First-principles data

Task: estimate the r2SCAN+rVV10 result for the (102) surface of ZnGa2SiAs4 (I-42m).
Answer: surface energy γ 0.90 J m-2

Task: estimate the r2SCAN+rVV10 result for AgZnGaTe3 (Cm, No. 8).
Answer: modulus of rigidity (G) 19 GPa and elastic modulus 52 GPa

Task: estimate the r2SCAN meta-GGA result for AgCu4I5 (130) (I-4, No. 82).
Answer: surface energy γ 0.16 J m-2

Task: estimate the DFT (PBEsol) result for CsCl-type iron monosilicide (211) (spin-paired calculation).
Answer: work function 4.90 eV

Task: estimate the an estimate of Ce³⁺'s light (r2SCAN+U ΔSCF and a learned potential's force constants, scaled to measurement) result for lutetium hydride oxide (F-43m, No. 216).
Answer: estimated photon energy of 5d → 4f emission from trivalent cerium 2.13 eV

Task: estimate the r2SCAN meta-GGA result for the (10-10) surface of BaTiO3 (P63/mmc).
Answer: E_vac − E_VBM 4.33 eV

Q: What does r2SCAN+U give for Cu5GaGe5BO18 (P1, No. 1)?
A: The ΔH_f is -1.53 eV/atom.

Q: What does r2SCAN meta-GGA give for PrFeGe2 (P-1)?
A: The mass density is 7.21 g/cc, the formation energy with respect to competing phases is 52 meV per atom and the N(E_F) is 0.40 per eV per atom.

Task: estimate the r2SCAN+rVV10 result for Rb2GeCl4 (Pnma, No. 62) (spin-paired calculation).
Answer: theoretical minimum vertical gap between the valence and conduction bands 3.98 eV

Q: What does r2SCAN meta-GGA give for Ti11Ta7Sn9C12 (Cm)?
A: The magnetic moment per atom is 0.00 μ_B/atom.

Task: estimate the r2SCAN meta-GGA result for WCo6Ge (Fm-3m, No. 225).
Answer: mass density 11.14 g/cc, formation energy with respect to competing phases 206 meV per atom, cohesive energy of the solid 4.85 eV/atom and N(E_F) 0.95 per eV per atom

Q: What does the study of adsorption in BEEF-vdW (on RPBE's structures) give for the (0001) surface of Pt3Cu5 (P63/mmc) (slab: large)?
A: The BEEF-vdW ensemble uncertainty in the H adsorption energy is 0.10 eV, the BEEF-vdW ensemble standard deviation of the CO adsorption energy is 0.32 eV and the BEEF-vdW ensemble uncertainty in the adsorption energy difference between H and CO is 0.27 eV.

Q: What does HSE06 hybrid DFT give for potassium metagallate (I-42d, No. 122)?
A: The theoretical minimum vertical gap between the valence and conduction bands is 4.71 eV.

Q: What does r2SCAN meta-GGA give for Ca6In2O (Fm-3m, No. 225)?
A: The theoretical band gap is 0.00 eV.

Task: estimate the r2SCAN meta-GGA result for Hf3B2Te (P63/mmc, No. 194).
Answer: ΔH_f -0.76 eV/atom

Task: estimate the r2SCAN+U result for Al4Mo2O9 (P-3c1).
Answer: ΔH_f -2.88 eV/atom